Formula, Symmetry, System, Method, Remark, Result
Mg12 Sc1, I4/mmm, -, HSE06, doubtful: it includes the strain energy of another functional's geometry, energy of formation 0.05 eV/atom
Fe(001) slab, Fm3̄m, 6.8 Å film, r2SCAN, -, density of states within about 0.2 eV of the Fermi level 1.030 states/eV per atom; spin polarisation near the Fermi level -73.84 %
Al1 Ru1 Zr1(101̄0) slab, P6̄2m, 14.7 Å film, MS-B86bl, -, density of states within about 0.2 eV of the Fermi level 0.654 states/eV per atom
Al1 Hf1 Ni1 Pd1, P6₃mc, -, r2SCAN, -, lattice constant a 4.160 Å; lattice constant c 8.298 Å
AlNbCN, P3m1, "neutral Nb vacancy (next to 4 C), 36-atom cell, from the pure elements", HSE06, doubtful: it includes the strain energy of another functional's geometry, defect formation energy 6.70 eV
Ag1 Tb1 Te2(100) slab, P4̄2₁m, 6.9 Å film, LDA, not the ground state, net moment 1.50 μB/atom
Al2 Co1 Cu3 Hf2, P3m1, "neutral vacancy on the Cu sublattice (next to 3 Al, 1 Co, 3 Cu and 4 Hf), 32-atom cell", r2SCAN, -, mean outward shift of the defect site's first shell of neighbours -0.037 Å; largest shift of a host atom 0.200 Å
HfNbSe3Te, Pm, -, revTPSS, -, density of states within about 0.4 eV of the Fermi level 0.490 states/eV per atom